Computed values

Q: What does PBEsol give for VW2SiGe5 (#8)?
A: The average bond length from Si to its 10 closest atoms is 2.663 angstrom and the average bond length from Ge to its 10 closest atoms is 2.691 angstrom.